DFT results

## Mg2MnGaO5 (Ima2)
PBE+U results
E_form: -2.4 eV/atom

## CdHgTe2 (P3m1), P3m1 order with 25% unlike pairs
GGA-PBE results
E_form: -0.3 eV/atom

## CoPdSi4 (No. 141)
GGA-PBEsol results
E_form: -0.5 eV/atom

## AuPd3In4 (No. 156)
GGA-PBE results
remark: doubtful: it includes the strain energy of another functional's geometry
E_form: -0.1 eV/atom

## Ti4FeIr2Co (No. 166)
GGA-PBE results
remark: doubtful: it includes the strain energy of another functional's geometry
E_form: -0.6 eV/atom

## ErLa15Ni13 (No. 38)
GGA-PBE results
E_form: -0.2 eV/atom

## WTi3Si4 (No. 25)
PET-MAD-S 1.6 (machine-learned potential) results
E_form: -0.4 eV/atom

## ordered Si1.5Ge0.5C (No. 6)
r²SCAN+rVV10 results
remark: doubtful: it includes the strain energy of another functional's geometry
E_form: 0.2 eV/atom

## GeTe2 (P42/nmc)
optB86b-vdW results
remark: doubtful: it includes the strain energy of another functional's geometry
E_form: 0.0 eV/atom

## Zr3Ta3In4 (No. 38)
rev-vdW-DF2 results
remark: doubtful: it includes the strain energy of another functional's geometry
E_form: 0.1 eV/atom

## Ca2ZrTiO6 (Fm-3m)
GGA-PBEsol results
E_form: -3.2 eV/atom

## CoNiSSe (No. 187)
GGA-PBE results
E_form: -0.2 eV/atom